First-principles data

monoclinic InAl<sub>7</sub>N<sub>8</sub> (Cm, monoclinic), Li dopant on an In site, alloy with ordered site occupancies
functional: HSE06 hybrid DFT
shortest Li–N bond length, q = -1: 1.93 Å
lithium displacement from the lattice site in the -1 charge state: 0.20 Å
shortest Li–N bond length, q = -2: 1.99 Å
lithium displacement from the lattice site in the -2 charge state: 0.02 Å